{"compound": "2×1-reconstructed Si(100) surface with each dimer atom capped by a single hydrogen atom", "system": "reaction Si-H* + SiH4 → Si-SiH3* + H2 (ligand exchange on a hydrogen-ended surface), A_cell = 1.18 nm²", "method": "r2SCAN+rVV10", "H-H distance at the transition state (a bond that the reaction forms) [Å]": 1.06, "Si-Si distance at the transition state (a bond that the reaction forms) [Å]": 2.52, "Si-H distance at the transition state (a bond that the reaction breaks, shorter of two) [Å]": 1.66, "Si-H distance at the transition state (a bond that the reaction breaks, longer of two) [Å]": 1.83, "lower limit on νi of the TS imaginary mode [cm-1]": 1139}
{"compound": "otherwise H-covered Ge/Si(001)-(2×1) with 1 ML Ge", "system": "reaction SiH2* → Si* + H2(g) (elimination from an adsorbed fragment; the group's H leaves with one of its own H atoms) bridging neighbouring atoms of two dimers in one row (Ge and Ge), in-plane supercell area 2.36 nm²", "method": "r2SCAN+rVV10", "R(H-H) in the transition-state geometry, new bond [Å]": 1.08, "TS bond length of the shorter of the two Si–H bonds that are cleaved [Å]": 1.59, "transition-state interatomic distance of the Si–H bond broken in the reaction, larger of two values [Å]": 1.64, "minimum possible magnitude of the imaginary frequency at the saddle point [cm-1]": 995}
{"compound": "non-crystalline SiO2 with 4.1 surface OH groups per square nanometer", "system": "reaction O-H* + SiH2I2 → O-SiHI2* + H2, in-plane cell area 1.45 nm²", "method": "r2SCAN+rVV10", "remark": "one patch of a glass that a learned potential made; the slab has a lower form", "H-H separation at the saddle point (bond formed in the reaction) [Å]": 1.12, "dTS(Si–O) of the bond formed in the reaction [Å]": 1.73, "O–H separation at the saddle point for the bond that breaks [Å]": 1.12, "Si–H separation at the saddle point for the bond that breaks [Å]": 1.60, "lower limit on the imaginary-mode wavenumber at the TS [cm-1]": 623}
{"compound": "H-terminated Ge(001)-(2×1) under −3.0% in-plane strain", "system": "reaction H* + H* → H2(g) (recombinative desorption) at neighbouring atoms of two dimers in one row (Ge-H and Ge-H), in-plane supercell area 2.41 nm²", "method": "r2SCAN+rVV10", "R(H-H) in the transition-state geometry, new bond [Å]": 0.78, "TS bond length of the shorter of the two Ge–H bonds that are cleaved [Å]": 2.43, "transition-state interatomic distance of the Ge–H bond broken in the reaction, larger of two values [Å]": 2.45, "minimum possible magnitude of the imaginary frequency at the saddle point [cm-1]": 160}